DFT results

the gas-phase dissociative ionization e⁻ + Cu(NHMe) → Cu⁺ + NHMe + 2 e⁻
functional: CCSD(T)//ωB97X-D3(BJ)
remark: not checked against measurements
thermochemical threshold energy at 0 K: 10.06 eV

gas-phase electron-impact dissociative ionization e + RhF3 → RhF2⁺ + F + 2e
functional: r2SCAN-D4//ωB97X-D3(BJ)
remark: not checked against measurements
thermochemical threshold energy at 0 K: 13.59 eV

gas-phase negative ion formation via e⁻ + Hf(O)H2 → Hf(O)H + H⁻
functional: CCSD(T)//ωB97X-D3(BJ)
remark: not checked against measurements
thermochemical threshold energy at 0 K: 2.30 eV

dipolar dissociation (DD) channel e⁻ + HfCl3I → Cl⁻ + [HfCl2I]⁺ + e⁻ (gas phase)
functional: CCSD(T)//ωB97X-D3(BJ)
remark: not checked against measurements
thermochemical threshold energy at 0 K: 9.28 eV

gas-phase negative ion formation via e⁻ + BH2(NH3) → BH(NH3) + H⁻
functional: PBE0-D3(BJ)//ωB97X-D3(BJ)
remark: not checked against measurements; a ground state's spin is unsure
thermochemical threshold energy at 0 K: 3.72 eV

the gas-phase dissociative ionization e⁻ + Pd(allyl)H → PdH⁺ + allyl + 2 e⁻
functional: r2SCAN-D4//ωB97X-D3(BJ)
remark: not checked against measurements
thermochemical threshold energy at 0 K: 11.06 eV

gas-phase electron-impact dissociative ionization e + CH3CHFCH3 → CH3CFCH3⁺ + H + 2e, parent molecule: 2-fluoropropane
functional: PBE0-D3(BJ)//ωB97X-D3(BJ)
thermochemical threshold energy at 0 K: 11.03 eV

gas-phase dissociative ionization e⁻ + tBuBr → CH3CBrCH3 + CH3⁺ + 2 e⁻, parent molecule: tert-butyl bromide
functional: B2GP-PLYP-D3(BJ)//ωB97X-D3(BJ)
remark: this method's mean absolute error is over its lab check's limit
thermochemical threshold energy at 0 K: 13.39 eV

non-resonant production of the Hf⁺/S⁻ ion pair by electron impact on gaseous HfS
functional: PBE0-D3(BJ)//ωB97X-D3(BJ)
remark: not checked against measurements; includes a large, rough spin-orbit shift; an atom's spin-orbit lowering may be too small
thermochemical threshold energy at 0 K: 10.44 eV

the gas-phase dissociative ionization e⁻ + TaEtCl3 → TaCl3⁺ + C2H5 + 2 e⁻
functional: ωB97M-V//ωB97X-D3(BJ)
remark: not checked against measurements
thermochemical threshold energy at 0 K: 10.34 eV

the gas-phase dissociative ionization e⁻ + AsH2(CF3) → AsH(CF3)⁺ (rearranged) + H + 2 e⁻
functional: CCSD(T)//ωB97X-D3(BJ)
remark: not checked against measurements
thermochemical threshold energy at 0 K: 11.94 eV

the gas-phase dissociative ionization e⁻ + SeH(NH2) → SeH + NH2⁺ + 2 e⁻
functional: ωB97M-V//ωB97X-D3(BJ)
remark: not checked against measurements
thermochemical threshold energy at 0 K: 13.43 eV

the gas-phase dissociative electron attachment e⁻ + Ta(NEt)H3 → TaH3⁻ + NEt
functional: r2SCAN-D4//ωB97X-D3(BJ)
remark: not checked against measurements
thermochemical threshold energy at 0 K: 5.45 eV

gas-phase electron-impact dissociative ionization e + CH2ClI → CHClI⁺ + H + 2e
functional: PBE0-D3(BJ)//ωB97X-D3(BJ)
thermochemical threshold energy at 0 K: 11.95 eV

dissociative ionization of gaseous RuCl3(OH) to RuCl3⁺ + OH + 2e⁻ by electron impact
functional: PBE0-D3(BJ)//ωB97X-D3(BJ)
remark: not checked against measurements
thermochemical threshold energy at 0 K: 11.99 eV

gas-phase dissociative ionization e⁻ + ZrCp(OH)3 → ZrCp(OH)2⁺ + OH + 2 e⁻
functional: B2GP-PLYP-D3(BJ)//ωB97X-D3(BJ)
remark: not checked against measurements
thermochemical threshold energy at 0 K: 10.97 eV